Simulation summary

Within r2SCAN+rVV10, the 99Ru Mössbauer spectrum of Y6RuBr10 (P-1) is found to have a Ru Mössbauer shift δ (w.r.t. Ru metal) of 0.57 mm/s, a nuclear quadrupole coupling constant of ruthenium of -1.65 mm/s, an EFG V_zz (Ru) of -21.3 ×10²¹ V/m² and an EFG asymmetry (Ru) of 0.13.

Within r2SCAN, HoIn5Rh (P4/mmm) is found to have a d_NN(Rh–In) of 2.74 Å, a shortest In–In distance of 2.96 Å and a d_NN(Ho–In) of 3.21 Å.

O8Sn3Sr2 (P63mc) was studied in r2SCAN, where its slope of E_g versus pressure equals 46.6 meV/GPa, its theoretical band gap volume deformation potential equals -4.88 eV, its theoretical V(∂E_g^dir/∂V) equals -4.93 eV and its K equals 105 GPa.

Cs4Na2BiSb (P-6m2) was studied in r2SCAN+rVV10, where its size of the Sb NMR quadrupolar coupling C_Q equals 56.7 MHz and its highest pure quadrupole resonance frequency of antimony equals 17.0 MHz.

Within r2SCAN+rVV10, C6H12MgO14P2 (P-1) is found to have a ΔE(VB1–VB2) of 0.05 eV.

ScSnTe3 (P21/m) was studied in r2SCAN+rVV10, where its EFG V_zz (Sc) equals 0.64 ×10²¹ V/m², its EFG asymmetry (Sc) equals 0.49, its size of the Sc NMR quadrupolar coupling C_Q equals 3.41 MHz, its highest pure quadrupole resonance frequency of scandium equals 0.712 MHz, its EFG V_zz (Sn) equals -4.05 ×10²¹ V/m² and its EFG asymmetry (Sn) equals 0.33.

La4PtSTe2 (P2/m) was studied in r2SCAN+rVV10, where its unscreened Drude plasma energy equals 2.35 eV, its minimum principal-axis bare plasma energy ħω_p,min equals 1.70 eV, its lowest plasmon energy equals 11.17 eV, its fraction of incident sunlight absorbed by an opaque specimen equals 62 %, its visible light transmittance of a 10 nm film equals 69 % and its width of the hyperbolic frequency range equals 0.00 eV.

AsBSe4 (I-4) was studied in HSE06, where its theoretical direct band gap equals 1.82 eV and its theoretical energy gap including spin-orbit interaction equals 1.06 eV.

AsBr4Tl (C2/c) was studied in r2SCAN+rVV10, where its Bader partial charge averaged over Tl sites equals 0.71 e, its Bader partial charge averaged over As sites equals 1.06 e and its Bader partial charge averaged over Br sites equals -0.44 e.

Within r2SCAN+rVV10, C5H10N3O4P (P-1) is found to have a stiffness coefficient c45 of 1.6 GPa, a stiffness coefficient c46 of 0.9 GPa and a stiffness coefficient c56 of 2.8 GPa.

Within r2SCAN, FLaSe (P-6m2) is found to have a Bader partial charge averaged over La sites of 2.06 e, a Bader partial charge averaged over Se sites of -1.24 e and a Bader partial charge averaged over F sites of -0.82 e.

Within HSE06, Cr2GaS8Ti2 (Imm2) is found to have a theoretical band gap of 0.62 eV.

Within HSE06, F6IrKNa (P312) is found to have a maximum absolute local magnetic moment on Ir (atomic-sphere integration) of 0.55 μB.

AgBrH3N (P21/m) was studied in r2SCAN+rVV10, where its in-plane electron effective mass equals 0.46 m_0, its electron effective mass m_n* (density of states) equals 0.43 m_0, its effective density of states at the conduction band edge at 300 K equals 7e+18 per cm³, its energy separation to the next conduction band equals 2.04 eV, its m_h equals 2.0 m_0 and its hole effective mass parallel to the layers equals 2.2 m_0.

Cs2YScTe4 (P2/m) was studied in r2SCAN + spin-orbit coupling, where its bandgap (r2SCAN, SOC included) equals 1.02 eV.

Within r2SCAN, Sr3Cu2Si2 (C2/m) is found to have an unscreened Drude plasma energy of 2.68 eV, a minimum principal-axis bare plasma energy ħω_p,min of 1.67 eV, a lowest plasmon energy of 11.77 eV, a fraction of incident sunlight absorbed by an opaque specimen of 52 %, a visible light transmittance of a 10 nm film of 30 % and a width of the hyperbolic frequency range of 0.00 eV.